DFT results

Q: What does PBEsol give for a (101̄0)-oriented surface of Ba₂F₆Mg (P3̄m1) (19.9 Å slab)?
A: The E_vac − E_CBM is 0.67 eV.

Task: estimate the r²SCAN+D3(BJ) result for a substitutional Cl impurity at the S site in Cs₂S₂Se (Cmc2₁) (substitution level 1/12).
Answer: M_tot per cell 1 μ_B and maximum site-projected spin moment 0.250 μ_B

Task: estimate the rMS-RPBEl result for a (112̄0)-oriented surface of O₆RaSb₂ (P3̄1m) (8.0 Å slab) (remark: doubtful: it includes the strain energy of another functional's geometry).
Answer: specific surface energy 0.89 J/m²

Task: estimate the SOGGA result for a (100)-oriented surface of Ca₂Sr₅ (C2/c) (9.1 Å slab) (remark: doubtful).
Answer: density of states within about 0.2 eV of the Fermi energy 1.552 states/eV per atom

Q: What does HSE06 give for a (101̄0)-oriented surface of C14 Laves phase EuMg₂ (16.2 Å slab) (remark: doubtful: it includes the strain energy of another functional's geometry)?
A: The specific surface energy is 0.59 J/m².

Task: estimate the HSE06 result for LaNi₂PSn (P4/nmm).
Answer: density of states within about 0.2 eV of the Fermi energy 0.453 states/eV per atom

Task: estimate the MVS result for CoMo₆Rh (Pm3̄).
Answer: net magnetization 0.36 μB per atom

Task: estimate the PBEsol result for AlAs₃In₄N₂ (R3m) (remark: without LO-TO splitting).
Answer: highest Γ-point phonon frequency 677 cm-1

Task: estimate the MS1 result for a neutral Se vacancy (6-fold site) in Ca6YSe8 (Fm-3m) (30-atom cell, from the pure elements) (remark: doubtful: it includes the strain energy of another functional's geometry).
Answer: E_form 1.50 eV

Task: estimate the PBEsol result for a (112̄0)-oriented surface of CoO₆Sb₂ (P3̄1m) (10.4 Å slab) (remark: not the ground state).
Answer: work function 6.05 eV

Q: What does r2SCAN give for a substitutional Zr impurity at the La site (next to 4 Ag, 6 La and 4 Zn) in AgLa₄Zn₃ (P4/mmm) (substitution level 1/16)?
A: The density of states within about 0.4 eV of the Fermi energy is 0.903 states/eV per atom.

Q: What does LDA give for the (110) surface of ZnSnBi2 (I-42d) (6.9 Å film)?
A: The calculated band gap is 0.00 eV.

Q: What does HSE06 give for a substitutional Y impurity at the Zr site (site 1 of 2) in B₂Co₃Zr (R3̄m) (substitution level 1/6) (remark: doubtful: it includes the strain energy of another functional's geometry)?
A: The substitution energy is 0.92 eV.

Task: estimate the r2SCAN result for a (112̄0)-oriented surface of HfP₂Pd₂ (P3̄m1) (3.9 Å slab).
Answer: average nearest-neighbor distance 2.378 Å, distance between the top and bottom atomic planes of the slab 2.110 Å and smallest interatomic separation 2.335 Å

Q: What does PBEsol give for the (11-20) surface of RuCo3Cu (R3m) (6.3 Å film)?
A: The density of states within about 0.2 eV of the Fermi energy is 1.092 states/eV per atom, the spin polarisation of the electronic states near the Fermi level is -35.90 % and the maximum site-projected spin moment is 1.861 μ_B.

Task: estimate the r²SCAN0 result for Mg3Zn3S4Se2 (Cm).
Answer: calculated largest eigenvalue gap in the neighborhood of the Fermi level 4.396 eV and calculated energy gap between occupied and unoccupied states 4.396 eV